DFT results

r2SCAN gives interstitial oxygen close to the interface between Al2O3 and GaN(0001) (3.1 Å into the amorphous Al2O3 from interface 1, the Ga face, (0001), of GaN against Al2O3, bonded to 2 Al + 1 O at charge 0, bonded to 3 Al at charge -2) (remark: one site in one model; the same calculation in HSE06 missed its lab check) a defect effective U parameter centered on charge state -1 of -0.08 eV.
HSE06 (relaxed in HSE06) gives self-trapped holes (a peroxide at charge +2) in amorphous In-Ga-Zn oxide (In:Ga:Zn = 2:1:2) (on atoms within a few Å of an O site at the top of the valence band, originally bonded to In at 2.06 Å, In at 2.08 Å, Zn at 2.09 Å, Zn at 2.20 Å) (remark: a learned potential made the glass; not checked against measurements, and a related check on crystals missed; one site in one model; a lower form of another sort isn't counted) an effective correlation energy U_eff of -0.31 eV.
TASK gives an N dangling bond (backed by two Si) near the interface of SiO2 on Si3N4 (model 2) (5.1 Å into the amorphous Si3N4 from interface 1) (remark: one site in one model; the same calculation in HSE06 missed its lab check) a defect effective U parameter centered on charge state 0 of 0.96 eV.
TASK gives the Si_C defect near the polar-face SiO2/4H-SiC interface (site bound to 4 Si in 4H-SiC, 1.1 Å from interface 1, where its (0001) silicon face meets SiO2) (remark: one site in one model; the same calculation in HSE06 missed its lab check) a defect effective U parameter centered on charge state +1 of 0.62 eV.
HSE06 predicts that an O vacancy near the interface of orthorhombic Hf0.5Zr0.5O2(100) on amorphous SiO2 (1.8 Å into the orthorhombic Hf0.5Zr0.5O2 from interface 1, at a site bonded to 2 Hf + 1 Zr) (remark: one site in one model; this method missed its lab check) has a defect effective U parameter centered on charge state 0 of 1.27 eV and a defect effective U parameter centered on charge state -1 of -0.23 eV.
HSE06 gives interstitial H near the interface of Si3N4 on the polar faces of Al0.25Ga0.75N (in a-Si3N4, 5.4 Å from the Si3N4/Al0.25Ga0.75N(000-1) interface (N face, interface 2), bound to 1 N for q = +1 and 1 Si for q = -1) (remark: one site in one model; includes a wider rearrangement of the stack; not converged with the cell's size; this method missed its lab check) a defect effective U parameter centered on charge state 0 of -2.36 eV.
HSE06 predicts that the nitrogen-on-oxygen substitutional defect in amorphous indium-gallium-zinc oxide (In:Ga:Zn molar ratio of 2:1:1) (former O site (originally 2 × Ga at 1.86/1.88 Å, 1 × Zn at 2.10 Å, 1 × In at 2.14 Å)) (remark: a learned potential made the glass; not checked against measurements, and a related check on crystals missed; a single hole may be bound too weakly; one site in one model) has an effective correlation energy U_eff of -1.06 eV.
r2SCAN predicts that near-interfacial H_i defect in an a-Al2O3/a-InGaZnO4 stack (within amorphous InGaZnO4, 4.5 Å off interface 1, attached to 1 O in charge state q = +1, to 1 Ga in charge state q = -1) (remark: one site in one model; the H stays a proton, with its electrons on the stack's own atoms; its depth differs with its charge; the same calculation in HSE06 missed its lab check) has a defect effective U parameter centered on charge state 0 of -4.30 eV.
HSE06 predicts that N on O's site in amorphous InGaZnO4 of low density (5.24 g/cm³) (at an O site originally bonded to Ga at 1.83 Å, Zn at 1.98 Å, In at 2.05 Å) (remark: a learned potential made the glass; not checked against measurements, and a related check on crystals missed; a single hole may be bound too weakly; one site in one model) has an effective correlation energy U_eff of 0.99 eV.
HSE06 (relaxed in HSE06) gives the nitrogen-on-oxygen substitutional defect in amorphous indium-gallium-zinc oxide (In:Ga:Zn molar ratio of 2:2:1) (original O-site coordination: Ga, Zn and In at 1.83, 1.99 and 2.18 Å, respectively) (remark: a learned potential made the glass; not checked against measurements, and a related check on crystals missed; one site in one model) an effective correlation energy U_eff of 0.11 eV.
HSE06 predicts that V_Si near the SiO2/Si(001) interface, model 3 (2.0 Å on the Si side of interface 2, site bonded to 4 Si atoms) (remark: one site in one model; a nearby site is lower; a lower state of another sort isn't counted; the defect moves or rebonds away from this site; includes a wider rearrangement of the stack; not converged with the cell's size; this method missed its lab check) has a defect effective U parameter centered on charge state +1 of -1.19 eV.
HISS gives N on O's site in amorphous In-Ga-Zn oxide (In:Ga:Zn = 3:2:1) (at an O site originally bonded to Ga at 1.88 Å, Ga at 1.89 Å, In at 2.25 Å, In at 2.29 Å) (remark: a learned potential made the glass; not checked against measurements, and a related check on crystals missed; a single hole may be bound too weakly; one site in one model) an effective correlation energy U_eff of -0.16 eV.
HISS predicts that O at an interstitial site in amorphous Ga-Zn oxide (Ga:Zn = 2:1 at. ratio) (at a site where it rests at charge 0 as a peroxide ion, with O bonded to Zn at 1.94 Å, Ga at 2.20 Å, and O bonded to Ga at 1.90 Å, Zn at 2.00 Å) (remark: a learned potential made the glass; not checked against measurements, and a related check on crystals missed; a single hole may be bound too weakly; one site in one model) has an effective correlation energy U_eff of -0.86 eV.
HSE06 predicts that interstitial H near the monoclinic HfO2(001)/amorphous SiO2 interface (within amorphous SiO2, 1.5 Å off interface 1, attached to 1 O in charge state q = +1, to 1 Si in charge state q = -1) (remark: one site in one model; the H stays a proton, with its electrons on the stack's own atoms; this method missed its lab check) has a defect effective U parameter centered on charge state 0 of -2.34 eV.
HISS predicts that N-doped amorphous Ga-Zn-O (one N_O, Ga:Zn = 5:1) (site: O, original bonds: O–Ga 1.81 Å, O–Ga 1.84 Å, O–Zn 2.08 Å) (remark: a learned potential made the glass; not checked against measurements, and a related check on crystals missed; a single hole may be bound too weakly; one site in one model) has an effective correlation energy U_eff of 0.60 eV.
HSE06 (relaxed in HSE06) gives self-trapped holes (a peroxide at charge +2) in amorphous In-Ga oxide (In:Ga = 3:1) (mean over sites at the top of the valence band) (remark: a learned potential made the glass; not checked against measurements, and a related check on crystals missed) an effective correlation energy U_eff of -0.89 eV.
HISS predicts that O at an interstitial site in a-In2O3 (site where the 0 charge state forms a peroxide anion, one O coordinated to three In at 2.23, 2.31 and 2.49 Å, the other to two In at 2.16 and 2.43 Å) (remark: a learned potential made the glass; not checked against measurements, and a related check on crystals missed; a single hole may be bound too weakly; one site in one model) has an effective correlation energy U_eff of -0.79 eV.
HSE06 gives interstitial H near the interface of amorphous Al2O3 on amorphous InGaZn4O7 (1.7 Å into the amorphous InGaZn4O7 from interface 2, bonded to 1 O at charge +1, bonded to 2 Zn at charge -1) (remark: one site in one model; its depth differs with its charge; this method missed its lab check) a defect effective U parameter centered on charge state 0 of -3.84 eV.
HSE06 gives N-doped amorphous In-Zn-O (one N_O, In:Zn = 2:1) (O site, d(O–Zn) = 2.07, 2.10 Å and d(O–In) = 2.17, 2.32 Å in the pristine structure) (remark: a learned potential made the glass; not checked against measurements, and a related check on crystals missed; a single hole may be bound too weakly; one site in one model) an effective correlation energy U_eff of -0.02 eV.
HISS gives interstitial H near the interface of SiO2 on Si0.5Ge0.5(001) strained to Si (5.6 Å into the amorphous SiO2 from interface 1, bonded to 1 O at charge +1, bonded to 1 Si at charge -1) (remark: one site in one model; its depth differs with its charge; the same calculation in HSE06 missed its lab check) a defect effective U parameter centered on charge state 0 of -1.02 eV.
HISS predicts that the nitrogen-on-oxygen substitutional defect in amorphous indium-gallium-zinc oxide (In:Ga:Zn molar ratio of 1:3:2) (nearest neighbors of the original O atom: Ga (1.84 Å), Zn (1.98 Å), Ga (2.01 Å), Zn (2.16 Å)) (remark: a learned potential made the glass; not checked against measurements, and a related check on crystals missed; a single hole may be bound too weakly; one site in one model) has an effective correlation energy U_eff of -0.62 eV.
HSE06 (relaxed in HSE06) gives interstitial molecular O2 in amorphous indium gallium oxide (In:Ga = 2:1) (at a site next to a void, relaxing in charge state 0 to triplet O2 with one O–In bond of 2.62 Å and the other O not bonded to any metal) (remark: a learned potential made the glass; not checked against measurements, and a related check on crystals missed; one site in one model) an effective correlation energy U_eff of 0.30 eV.
HSE06 predicts that an N vacancy near the SiO2/polar-GaN interfaces (GaN side of interface 1, the Ga-face (0001) of GaN facing SiO2, 3.9 Å in, 4 Ga neighbours) (remark: one site in one model; not converged with the cell's size; this method missed its lab check) has a defect effective U parameter centered on charge state +2 of -0.10 eV.
HISS gives the H interstitial near the interfaces of a HfO2/SiO2/Si(001) gate stack (SiO2 on the top face of Si(001), in the amorphous SiO2 0.2 Å from interface 1, 2-fold Si-coordinated at charge +1, 1-fold at charge -1) (remark: one site in one model; its depth differs with its charge; the same calculation in HSE06 missed its lab check) a defect effective U parameter centered on charge state 0 of 0.06 eV.